Crystal & Space group & Case & Theory & Remark & Result \\
\hline
ordered AlAs$_{0.8}$Sb$_{0.2}$ & I-4 & +1.5% axial strain in the [001] direction & DD-r2SCANH & - & computed band gap 2.07 eV \\
TiPd$_{5}$Si & P4/mmm & - & r2SCAN+D3(BJ)-ATM & - & formation energy -0.70 eV per atom \\
Sc$_{3}$Cu$_{4}$ & I4/mmm & - & PBEsol & - & volume 15.9 Å³ per atom \\
MnRuP & P-62m & - & HSE12s & not the ground state & computed band gap 0.00 eV \\
C24H12B2N4S4 & P-1 & at 1 GPa & HSE06+D3(BJ) & - & computed band gap 1.24 eV \\
Zr4TiN5 & C2/m & - & PBEsol+DMFT & - & largest lasting moment of a d shell in the paramagnet 0.158 μB; largest instantaneous moment of a d shell 1.423 μB; mass enhancement of the quasiparticles 1.087 \\
BaYPt4 & F-43m & - & HSE12 & - & density of states within about 0.2 eV of the Fermi level 0.436 states/eV per atom \\
Rb$_{4}$HfSe$_{4}$ & I-42m & biaxially strained by +2.25% in the (001) plane, cell otherwise fixed & HSE06 & - & computed smallest direct gap 3.012 eV; energy relative to the unstrained cell 3.611 meV/atom; mean in-plane stress, positive in tension 0.492 GPa \\